DFT results

clean AlN(10-10) surface, N atom (in C6H18HfN3; bonded to 2 C and Hf) of the adsorbed product of the step Hf(NMe2)4 → Hf(NMe2)3* + NMe2*, surface coverage 1.08 nm⁻² by PBEsol ΔSCF on r²SCAN+rVV10 geometries (remark: its lab check passed, but had no case like this; the product may have lower forms) → N 1s XPS peak position on a binding-energy scale zeroed at the adsorbate-free surface's vacuum level and calibrated with one measured line 403.15 eV, N 1s CLS relative to the substrate component 1.79 eV
bare r-TiO2(110) (rutile phase), N atom (in C2H6N; bonded to 2 C, and to Ti of the surface) of the adsorbed product of the step SiMe3(NMe2) → SiMe3* + NMe2*, surface coverage 0.87 nm⁻² by r²SCAN ΔSCF on r²SCAN+rVV10 geometries (remark: its lab check passed, but had no case like this; the product may have lower forms) → N 1s XPS peak position on a binding-energy scale zeroed at the adsorbate-free surface's vacuum level and calibrated with one measured line 403.46 eV
amorphous SiO2 with a surface Si-CH3 density of 4.1 nm⁻², N atom (in a molecule with no bond to the surface; bonded to 2 C and Sn; one of 4 alike) of intact adsorbed Sn(NMe2)4, surface coverage 0.69 nm⁻² by PBEsol ΔSCF on r²SCAN+rVV10 geometries (remark: its lab check passed, but had no case like this; one small patch, and a learned potential made the glass) → N 1s XPS peak position on a binding-energy scale zeroed at the adsorbate-free surface's vacuum level and calibrated with one measured line 402.91 eV
SiO2 on the basal planes of 4H-SiC, added N atom (bonded to 3 Si at 1.78 to 1.79 Å; 4.0 Å into the 4H-SiC from the interface at the Si face (0001) of 4H-SiC) at a C vacancy with 3 N in place of 3 Si beside it (charge +2; spin moment 1 μB; 3.7 Å into the 4H-SiC from the interface at the Si face (0001) of 4H-SiC) in a stack by HSE06 ΔSCF (remark: atoms' shifts narrowly missed their lab check; one small model of the interface; the mean of any spin-split line; includes a wider rearrangement of the stack; atoms move off their sites) → N 1s binding energy relative to the 4H-SiC valence band maximum, calibrated to one measured line 396.49 eV
am-Al2O3 with a surface OH concentration of 7.2 per nm², N atom (bonded to 2 C and Si, and to Al of the surface) of intact adsorbed SiH3(NEt2), surface coverage 0.90 nm⁻² by r²SCAN ΔSCF on r²SCAN+rVV10 geometries (remark: its lab check passed, but had no case like this; one small patch, and a learned potential made the glass; the surface is metastable, as it has a lower form) → N 1s XPS peak position on a binding-energy scale zeroed at the adsorbate-free surface's vacuum level and calibrated with one measured line 404.80 eV
bare MgO(100), N atom (bonded to H and 2 C, and to Mg of the surface) of intact adsorbed HNMe2, coverage 0.71 per nm² by HSE06 ΔSCF on r²SCAN+rVV10 geometries → N 1s XPS peak position on a binding-energy scale zeroed at the adsorbate-free surface's vacuum level and calibrated with one measured line 404.76 eV
pristine surface of amorphous InGaZnO4, N atom (in C2H6N; bonded to 2 C, and to Ga of the surface) of reacted Ti(NMe2)4 (split into C6H18N3Ti (on O and Zn) and C2H6N (on Ga)), surface coverage 0.86 nm⁻² by PBEsol ΔSCF on r²SCAN+rVV10 geometries (remark: its lab check passed, but had no case like this; one small patch, and a learned potential made the glass; other products may be lower) → N 1s XPS peak position on a binding-energy scale zeroed at the adsorbate-free surface's vacuum level and calibrated with one measured line 403.78 eV
clean TiN(100) surface, surface N atom (bonded to 5 Ti, and to Si of the adsorbate; level with the adsorbate-free surface's top heavy atom) beside intact adsorbed trisilylamine, surface coverage 0.86 nm⁻² by RPBE ΔSCF on r²SCAN+rVV10 geometries (remark: its lab check passed, but had no case like this; at best metastable, as a reacted form is lower) → N 1s XPS peak position on a Fermi-referenced binding-energy scale calibrated with one measured line 397.45 eV, N 1s CLS relative to the substrate component 0.24 eV